hydroxylated monoclinic HfO2(-111), with 2.3 terminal OH and 2.3 bridging OH per nm² was studied in HSE06//r2SCAN+rVV10 (remark: a thin slab's edges, which may be those of its other face), where its VBM vs. vacuum equals -7.73 eV and its CBM energy relative to vacuum equals -1.76 eV.
Within r2SCAN, Si substituting for Sc at the coincidence interface of Al3Sc(111) with Ti-terminated TiN(111) (one solute atom per 0.87 nm², matched at 1:4 surface cells, rotated by 0°, TiN strained by -3.4% and -3.4%) (remark: this method missed its lab check; an idealized interface, with no sites tried inside the TiN; the conductor would break within itself first) is found to have a Δ(2γ_int) per solute atom in the Rice-Wang model, solute on the TiN fracture surface (negative = embrittling) of 0.67 eV and a change in work of separation per unit area, solute on the TiN fracture surface of 0.12 J/m².
the surface step MoF₂* + H* → MoF* + HF* on the (110) face of molybdenum was studied in harmonic transition-state theory on rev-vdW-DF2 (remark: this method missed its lab check on barriers; a lower path, on which other bonds change too, may exist), where its log10 of the forward rate coefficient in s⁻¹ per surface site at 200 °C, for unit coverages of the reactants equals -10.4, its log10 of the forward rate coefficient in s⁻¹ per surface site at 300 °C, for unit coverages of the reactants equals -6.1, its log10 of the forward rate coefficient in s⁻¹ per surface site at 400 °C, for unit coverages of the reactants equals -3.0 and its base-10 logarithm of the per-site reverse rate constant in s⁻¹ at 300 °C and unit coverages equals 9.3.
a single interstitial B atom in a-TaN (relaxed from the largest voids, mean over sites) was studied in RPBE on r2SCAN geometries (remark: the same calculation in r2SCAN missed its lab check; a learned potential made the glass; single hops understate the barrier to diffusion), where its Em of the easiest single hop equals 0.99 eV and its E_sol(TS) of the lowest-barrier hop, ref. bulk B equals 1.57 eV.